{"formula": "amorphous TiO2 with 4.1 OH per 100 Å² of surface", "case": "reaction MoCl5 → MoCl4* + Cl* at a full inhibitor layer of aniline (bound by aniline + OH* → C6H6N* + H2O; 2.7 per nm²), 1.46 nm² cell", "xc": "r2SCAN+rVV10", "remark": "not checked against measurements; its electronic state is in doubt; one patch of a glass that a learned potential made", "activation barrier relative to the adsorbed state [eV]": 0.55}
{"formula": "amorphous Si3N4 with 4.3 NH2 and 4.3 NH per nm²", "case": "reaction [C2H3O2]* + Hf(OiPr)4 → OiPr* + [C2H3O2]Hf(OiPr)3 (Hf(OiPr)4 = tetraisopropoxohafnium) at a full inhibitor layer of acetic acid (bound by AcOH + NH2* → C2H3O2* + NH3; 4.3 per nm²), 1.16 nm² cell", "xc": "HSE06-D3(BJ)//r2SCAN+rVV10", "remark": "not checked against measurements; crowded by its periodic images; its edge-sharing tetrahedra may be unusually reactive; one patch of a glass that a learned potential made; the slab has a lower form", "activation barrier relative to the adsorbed state [eV]": 2.53}